Computed values

ZnMg2Sb2 in No. 156, Ga atom occupying a Zn lattice site (GaZn), 1/9 substitution / r2SCAN meta-GGA / substitution energy 0.44 eV
Ti3S in Cmcm, Cl substituting for S, 1 in 6 / r2SCAN+D3(BJ)-ATM / substitution energy 2.45 eV
ilmenite-type ZnGeO3 in R-3, Te substituting for Zn, 1 in 8 / r2SCAN meta-GGA / substitution energy 6.28 eV
PtBa6Sb2 in No. 157, Ge atom occupying a Sb lattice site (GeSb), 1/6 substitution / MACE-MPA-0 (machine-learned potential) / substitution energy 1.26 eV
NiPtZr2Ge4 in No. 6, Sb atom occupying a Ge lattice site (SbGe) (next to 2 Ni and 1 Pt), 1/16 substitution / PET-OMAD-S (machine-learned potential) / substitution energy 0.30 eV
As2Se3 in C2/m, Nb substituting for As (3-fold site), 1 in 12 / DFT-LDA (remark: doubtful: it includes the strain energy of another functional's geometry) / substitution energy -0.23 eV
NiPd3Se8 in No. 12, S atom occupying a Se lattice site (SSe) (site 2 of 3), 1/24 substitution / HSE06+D3(BJ) / substitution energy 0.06 eV
NiCu8 in I4/mmm, Mn substituting for Cu (next to 10 Cu and 2 Ni), 1 in 24 / r2SCAN meta-GGA / substitution energy -0.18 eV
Ag3ScCa2 in No. 123, In atom occupying an Ag lattice site (InAg) (14-fold site), 1/12 substitution / r2SCAN meta-GGA / substitution energy -0.40 eV
2H-tungsten ditelluride, Cl atom occupying a Te lattice site (ClTe), 1/16 substitution / TM (remark: doubtful: it includes the strain energy of another functional's geometry) / substitution energy 0.07 eV
Ga4PdPt3Ba2 in No. 21, Sn atom occupying a Ga lattice site (SnGa) (site 3 of 3), 1/12 substitution / N12 (remark: doubtful: it includes the strain energy of another functional's geometry) / substitution energy 0.07 eV
Ba2Ta5O9 in P4/mmm, N substituting for O (site 1 of 4), 1 in 18 / MACE-MPA-0 (machine-learned potential) / substitution energy 2.04 eV
MoNbN in No. 156, Sn atom occupying a Nb lattice site (SnNb), 1/9 substitution / GGA-PBEsol / substitution energy 2.30 eV
ZrSc3 in No. 187, Hf atom occupying a Zr lattice site (HfZr), 1/9 substitution / DFT-LDA (remark: doubtful: it includes the strain energy of another functional's geometry) / substitution energy 0.04 eV
Rh3IrY2Ge4 in No. 21, Bi atom occupying a Ge lattice site (BiGe) (next to 1 Ge and 4 Rh), 1/12 substitution / GGA-PBEsol / substitution energy 2.02 eV
AuYO in No. 129, La atom occupying an Y lattice site (LaY), 1/8 substitution / N12 / substitution energy 0.13 eV
phi-In2Ag, Ti atom occupying an In lattice site (TiIn), 1/16 substitution / MACE-MPA-0 (machine-learned potential) / substitution energy 0.66 eV
CuRhGe in P-62m, Sn substituting for Ge (next to 6 Cu and 3 Rh), 1 in 9 / r2SCAN meta-GGA / substitution energy 0.55 eV
AlPt3 in No. 127, Mg atom occupying an Al lattice site (MgAl), 1/8 substitution / GGA-PBEsol / substitution energy 0.71 eV
LuCuAs2 in P4/nmm, Co substituting for Cu, 1 in 8 / HSE06 hybrid DFT / substitution energy -0.07 eV
Na2SnF6 in P-31m, O substituting for F, 1 in 36 / r2SCAN+D3(BJ)-ATM / substitution energy 3.73 eV
Tl2BaS2 in No. 166, In atom occupying a Tl lattice site (InTl), 1/14 substitution / HSE06 hybrid DFT (remark: doubtful: it includes the strain energy of another functional's geometry) / substitution energy 0.16 eV
BiAuOS in No. 67, Mg atom occupying a Bi lattice site (MgBi), 1/8 substitution / GGA-PBEsol / substitution energy -2.03 eV
TaMoN in P4/nmm, Au substituting for Mo, 1 in 8 / r2SCAN meta-GGA / substitution energy 2.33 eV